Simulation summary

ZnBe2Se3 (space group Cc, monoclinic), Zn antisite on the Se site (Zn_Se), Wyck. 4a, frac. coords. 0.1 0.42 0.37 by r2SCAN with HSE06 band edges (remark: further charges may be stable) -> no. of unpaired electrons for defect charge +2 0.00, no. of unpaired electrons for defect charge +1 1, no. of unpaired electrons for defect charge 0 0.00, no. of unpaired electrons for defect charge -1 1, no. of unpaired electrons for defect charge -2 0.00
HfO2 (space group Pca21), interstitial Pd by r2SCAN with HSE06 band edges (remark: further charges may be stable) -> (4+/2+) transition level above the valence band 1.20 eV, (4+/2+) transition level below the conduction band 4.88 eV, (2+/1+) double donor level above the valence band 2.46 eV, (2+/1+) double donor level below the conduction band 3.62 eV, (1+/0) donor level above the valence band 2.78 eV, (1+/0) donor level below the conduction band 3.30 eV
(001) YBiO4 surface (space group P2/c, monoclinic), half a plane of O termination above half a plane of O, O and YBi, from the bulk band edges by r2SCAN -> valence band maximum below the vacuum level 7.91 eV
CaAgScS3 (space group P21/m), Ca vacancy by r2SCAN with HSE06 band edges (remark: further charges may be stable) -> (2+/0) transition level above the valence band 0.08 eV, (2+/0) transition level below the conduction band 1.48 eV, (0/2-) transition level above the valence band 0.16 eV, (0/2-) transition level below the conduction band 1.40 eV
(0001) La3ZrSb5 surface (space group P63/mcm, hexagonal), half a plane of ZrSb2 termination above La3Sb3 by r2SCAN+rVV10 -> specific surface energy 1.08 J/m²
Ba4RhSbO8 (space group Cmmm, orthorhombic), Ba-site vacancy (V_Ba), 4j site at (0, 0.14, 0.5), most favorable growth conditions for the defect by r2SCAN with HSE06 band edges (remark: further charges may be stable) -> defect formation enthalpy with the Fermi energy at midgap 1.99 eV
CaZn2Ge2 (space group I4/mmm), (112) surface, ending in Ge over CaZn2 by r2SCAN -> electron work function 4.17 eV
Ag2PdO2 (space group Immm, orthorhombic), neutral Ag-site vacancy (V_Ag), under silver-rich conditions by r2SCAN -> defect formation energy 0.42 eV
La11Y5O24 (space group C2, monoclinic) by r2SCAN -> energy above the ground-state hull 26 meV per atom, cohesive energy per atom 7.02 eV atom⁻¹, calculated density 5.66 g/cm^3
CaGa2P2 (space group P63/mmc, hexagonal), As dopant on a P site (As_P), at the defect's most favorable μ limit by r2SCAN with HSE06 band edges -> defect formation enthalpy with the Fermi energy at midgap 0.04 eV
monoclinic zirconium oxide (space group P21/c, monoclinic), Sc–Si complex (Sc_Zr–Si_Zr) by HSE06 (remark: the host may rearrange around Sc_Zr–Si_Zr(+2); the host may rearrange around Sc_Zr(+1)) -> binding energy of the complex (Sc_Zr^• + Si_Zr^• -> (Sc_Zr-Si_Zr)^••, > 0 is attractive) 0.33 eV
(01-12) CsMgH3 surface (space group R-3m, rhombohedral), half a plane of H termination above Cs, from the bulk band edges by r2SCAN -> electron affinity (EA) 1.03 eV
CuIn2PSe2 (space group I-4m2), (001) surface, ending in half a plane of Cu over Se, from the bulk band edges by HSE06 -> electron affinity (EA) 4.62 eV
(001) Hf3Cu4Si4 surface (space group Immm, orthorhombic), half a plane of Hf termination above 2 Cu and, on the other side, half a plane of Hf termination above HfSi2 by r2SCAN -> average surface formation energy 1.95 J/m², half the trace of the mean surface stress tensor (tensile positive) 1.0 N/m
(110) Er2Pd2In surface (space group P4/mbm, tetragonal), half a plane of In termination above Er by r2SCAN -> direction-averaged surface stress (tensile positive) 1.1 N/m
praseodymium borate (space group Pnma, orthorhombic), Si dopant on a B site (Si_B), at the defect's most favorable μ limit by r2SCAN with HSE06 band edges -> defect formation enthalpy with the Fermi energy at midgap 2.13 eV
(110) β-chromium(III) arsenate surface, O (out of 3 O) termination above 2 O (out of 3 O) and O, from the bulk band edges by r2SCAN+U -> electron affinity (EA) 5.15 eV
Zn4InGaO7 (space group P63/mmc), (11-20) surface, ending in Zn4InGaO7 over Zn4InGaO7 by r2SCAN -> specific surface energy 1.18 J/m²
SrCu2GeS4 (space group P3221, trigonal), F dopant on a S site (F_S), 6c site (0.04, 0.53, 0.95) by r2SCAN with HSE06 band edges -> (1+/1-) transition level above the valence band 1.06 eV, (1+/1-) transition level below the conduction band 1.32 eV
(0001) Bi2Ge2S5 surface (space group P-3m1, trigonal), S termination above Bi, from the bulk band edges by HSE06 -> electron affinity (EA) 4.94 eV
MgCd2ZnSe4 (space group I-4), Zn vacancy, in the growth that favours it most by r2SCAN+rVV10 with HSE06 band edges (remark: further charges may be stable) -> defect formation energy of the +2 charge state for EF at the valence band edge 1.62 eV, defect formation energy of the 0 charge state for EF at the valence band edge 2.42 eV, defect formation energy of the -1 charge state for EF at the valence band edge 2.91 eV, defect formation energy of the -2 charge state for EF at the valence band edge 4.08 eV
(111) L21 Co2TiGa surface, half a plane of Co termination above Ga by r2SCAN -> electron work function 4.15 eV
(0001) Hf3Ti3NiSb2 surface (space group P-62m, hexagonal), Hf3Ni termination above Ti3Sb2 by r2SCAN -> electron work function 3.67 eV
Sm3Au3Bi4 (space group I-43d), Bi vacancy, in the growth that favours it most by r2SCAN+rVV10 with HSE06 band edges -> defect formation enthalpy with the Fermi energy at midgap 2.05 eV